Computed values

When a Zn atom (bonded to 4 O; 3.12 Å from the defect) at interstitial H (charge +1; as a hydroxyl; nearest metals Ga at 2.4 Å, Ga at 2.6 Å, Zn at 2.6 Å, Zn at 2.9 Å and Ga at 3.0 Å) in amorphous InGaZnO4 of low density (5.53 g/cm³) is calculated with LAK on r2SCAN geometries (remark: such values missed their lab check; a learned potential made the glass), the quadrupole coupling C_Q of ⁶⁷Zn is 35.6 MHz.